Calculated properties

gas-phase dissociation Mo(allyl)(CO)2⁻ → Mo(CO)2⁻ + allyl by ωB97M-V//ωB97X-D3(BJ) (remark: not checked against measurements) -> dissociation energy at 0 K 3.56 eV
gas-phase dissociative ionization e⁻ + IrCp(CO)(OH2) → Ir(CO)(OH2) + Cp⁺ + 2 e⁻ by r²SCAN-D4//ωB97X-D3(BJ) (remark: not checked against measurements) -> thermochemical threshold energy at 0 K 10.95 eV
dissociation of adsorbed cyclo[C(C(C)(CH3))CHCHC(CH)CHCH] into cyclo[C(C(C)(CH3))CHCHC(C)CHCH]* and H* on Ru(10-11) by rev-vdW-DF2 (remark: not checked against measurements) -> reaction energy (each species adsorbed separately) -0.20 eV
amorphous RuO2 film on Ru(0001) bearing 3.8 OH/nm² (model of the native oxide on Ru), HfCl4 adsorbed, simulation cell cross-section 1.57 nm² by transition-state theory on optB88-vdW//r²SCAN+rVV10 (remark: not checked against measurements; includes a change of the surface's moments; its electronic state is in doubt; one patch of a glass that a learned potential made) -> Arrhenius activation energy of molecular desorption (250 °C) 1.80 eV, log10 of the rate constant of molecular desorption in s⁻¹ (150 °C) -4.0, log10 of the rate constant of molecular desorption in s⁻¹ (250 °C) 0.1, log10 of the rate constant of molecular desorption in s⁻¹ (350 °C) 2.9, log10 of the rate constant of molecular desorption in s⁻¹ (450 °C) 4.8
BCl* on Ni(111) by rev-vdW-DF2 -> shortest bond from adsorbate B to surface Ni 1.97 Å, B-Cl bond length within the adsorbate 1.73 Å
polar o-HfO2 co-doped on the cation sublattice with Lu (6.25%) and Ta (6.25%), stress-free, Hf28Lu2Ta2O64 SQS supercell, one configuration by DFT-HSE06 (remark: not checked against measurements) -> lattice constant a 5.248 Å, lattice constant b 5.039 Å, lattice constant c 5.067 Å
reaction YCl3(PH3)(g) + e⁻ → YCl3⁺(g) + PH3(g) + 2e⁻ by B2GP-PLYP-D3(BJ)//ωB97X-D3(BJ) (remark: not checked against measurements) -> thermochemical threshold energy at 0 K 11.57 eV
YF3(010) facet, reaction Y(OCH3)3* → Y vacancy + Y(OCH3)3(g) at a top Y atom (originally bonded to 8 F), 1.66 nm^2 surface supercell by rev-vdW-DF2//r²SCAN+rVV10 (remark: not checked against measurements; a state may be metastable) -> desorption energy of the etch product 5.41 eV